According to HSE06@PBE, a (100)-oriented MgPbO$_{2}$ surface [P4/nmm, No. 129] (film thickness 4.0 Å) has a valence band maximum below the vacuum level of 5.55 eV. At the r2SCAN level, a (11-20)-oriented NiFe surface [P-6m2, No. 187] (film thickness 8.6 Å) shows a work function Φ of 4.16 eV. At the PBE level, a (010)-oriented Zr$_{3}$WRu$_{2}$Si$_{3}$ surface [Amm2, No. 38] (film thickness 5.9 Å) shows a near-Fermi-level density of states (DOS, window half-width ≈ 0.2 eV) of 0.955 states/eV per atom. At the LDA level, a sheet of CdGeI$_{4}$ [Pm, No. 6] (thickness of 2 layers) shows a valence band maximum below the vacuum level of 5.76 eV.